Ir in Fm-3m, in tension along [221], other stresses relaxed by DFT-r2SCAN (remark: this method missed its lab check; in r2SCAN an instability sets in before the peak) => ideal tensile strength σ_ideal at the first Cauchy stress maximum 35.3 GPa, ideal strength normalized by Young's modulus 0.055